Computed values

Within DFT (PBEsol), Al3 Os1 U2 in P6_3/mmc is found to have a calculated E_g of 0.0 eV. Within DFT (PBEsol), C1 Ti1 V1(110) in I-42d (4.8 Å slab) is found to have a calculated E_g of 0.0 eV. Within HISS, TiRh2Al in I4/mmm is found to have a calculated E_g of 0.0 eV. Within r2SCAN+rVV10, Ba4 Cu1 Pd1 Zn2(11-20) in P-6m2 (11.2 Å slab) is found to have a calculated E_g of 0.0 eV. Within HSE06 hybrid DFT, Cu1 Hf2 Zn6(0001) in P-3m1 (11.1 Å slab) is found to have a calculated E_g of 0.0 eV. Within DFT-LDA, Np1 Pt1(010) in Cmcm (10.3 Å slab) is found to have a calculated E_g of 0.0 eV. Within sX-LDA, CsAg3Se2 in C2/m is found to have a calculated E_g of 0.9 eV. Ir1 Ru4(10-11) in R-3m (4.6 Å slab) was studied in r2SCAN meta-GGA, where its calculated E_g equals 0.0 eV. The (10-11) surface of Au2Sn3 in R-3c (11.7 Å film) was studied in DFT-LDA, where its calculated E_g equals 0.0 eV. Mg2 Pd4 Sn3(110) in C2/m (7.8 Å slab) was studied in SCAN+rVV10, where its calculated E_g equals 0.0 eV. Within mBEEF, the (001) surface of pyrite PdN2 in Pa-3 (9.7 Å film) is found to have a calculated E_g of 0.0 eV. Al1 Si1 Sr1 Zn2 in C2 was studied in vdW-DF-cx, where its calculated E_g equals 0.0 eV. Within mBEEF, Ga1 Mg1 Pd2 Sr1 in I-4m2 is found to have a calculated E_g of 0.0 eV. Within mBEEF, a sheet of At2 Pb1 in P6_3mc (4 ML) is found to have a calculated E_g of 2.0 eV. Within OFR2, Hf6 N8 Nb1 Zr1 in C2 is found to have a calculated E_g of 0.0 eV. Within HSE06 hybrid DFT, a (110) film of YSi2 (yttrium disilicide) (about 8 Å thick, with lutetium in place of the outermost yttrium) is found to have a calculated E_g of 0.0 eV.